diamond cubic silicon (Fd-3m), vacancy–H defect pair (V<sub>Si</sub>–H<sub>i</sub>), charge 0, spin 1/2, about Cs symmetry, nucleus: Si with 4 Si at 2.35 to 2.36 Å, 5.89 Å from the atom with the most spin
functional: PBEsol on HSE06 geometries
net spin on the atom (in its Voronoi cell): 0.016 electrons